First-principles data

monoclinic Fe₂Co₃Ni₄ (C2/m, No. 12), Mn at the Ni position (next to 5 Co, 2 Fe and 5 Ni), 1 in every 16 substituted | GGA-PBEsol | substitution energy 0.4 eV
ScSbO4 (I41md), neutral Sc-on-Sb antisite, 24-atom cell, from the pure elements | vdW-DF-cx (remark: doubtful: it includes the strain energy of another functional's geometry) | defect formation energy -3.0 eV
PdAuAg, (100)-cut slab, ~9 Å thick, indexed on the ordered crystal's axes, outermost Ag replaced by Cd | TASK | work function 4.3 eV
monoclinic IrCo₂Cu₂Al₅ (C2/m, No. 12), (010) surface, 8.0-Å-thick slab | GGA-PBEsol | surface energy 1.9 J/m2
monoclinic AuAg₅Zn₆ (C2/m, No. 12), (100) surface, 6.8-Å-thick slab | HSE06 (remark: doubtful: the k-mesh, or the interpolation on it, may be too coarse) | density of states within about 0.2 eV of the Fermi level 0.343 states/eV per atom
cubic ScNi₄Au (F-43m, No. 216), neutral Sc vacancy, pure-element reservoirs, 24-atom supercell | r2SCAN+rVV10 | defect formation energy 5.4 eV
tetragonal BaAg₂Al₂ (I4/mmm, No. 139), (100) surface, 6.7-Å-thick slab | mBEEF (remark: doubtful: it includes the strain energy of another functional's geometry) | surface energy 0.7 J/m2
monoclinic V₂Pt₂SSe₇ (Pm, No. 6), neutral Se vacancy (site 1 of 7), 24-atom supercell | r2SCAN+D3(BJ) | mean outward shift of the defect site's first shell of neighbours 0.307 Å | largest shift of a host atom 0.662 Å
PtNiCu2 (I-4m2), neutral Cu vacancy (site 1 of 2), 32-atom cell | r²SCAN | density of states within about 0.4 eV of the Fermi level 0.755 states/eV per atom | spin polarisation near the Fermi level -53.82 % | net spin moment of the cell 7.834 μB | largest spin moment on one atom 0.827 μB
tetragonal MgHf₂Ni₂ (P4/mbm, No. 127) | GGA-PBEsol | lowest optical phonon at the zone centre (negative if imaginary) 55.92 cm⁻¹
orthorhombic InAlBP₃ (Imm2, No. 44), (010) surface, 5.5-Å-thick slab | r²SCAN | surface energy 0.9 J/m2
orthorhombic CoPt₅ (Cmmm, No. 65), (010) surface, 11.6-Å-thick slab | HSE03 | net moment 0.6 μB/atom
chalcopyrite silver selenogallate | mBEEF | theoretical widest gap near the Fermi level 0.898 eV | theoretical gap between filled and empty levels 0.898 eV; vs experiment: band gap 1.81 eV (298 K, direct)
monoclinic YSeO₃F (P2₁/m, No. 11) | HSE06 | theoretical widest gap near the Fermi level 5.507 eV | theoretical gap between filled and empty levels 5.507 eV
HfMoSi (P-62m), (10-10) surface, 18.2 Å film | HSE06 | theoretical band gap 0.0 eV
monoclinic Ca₃Pt₂Ge₃ (P2₁/m, No. 11) | r²SCAN | density of states within about 0.4 eV of the Fermi level 0.465 states/eV per atom